DFT results

CuNi2Li6N3 [P-3m1] was studied in r2SCAN, where its lowest optical vibration at Γ equals 102 cm⁻¹ and its highest vibration at Γ, without the longitudinal shift equals 923 cm⁻¹.
Within r2SCAN, Mo2YN5 [Pmmn] is found to have a lowest optical vibration at Γ of -163 cm⁻¹ and a highest vibration at Γ, without the longitudinal shift of 982 cm⁻¹.